Calculated properties

1. a-InGaZnO4 at a low density of 4.75 g/cm³, Ga atom (bonded to 4 O at 1.81 to 1.89 Å) (the 2nd highest in coupling of 4 such), quenched sample no. 8, free of defects: LAK on r2SCAN geometries (remark: such values missed their lab check; a learned potential made the glass) quadrupole coupling C_Q of ⁷¹Ga 13.5 MHz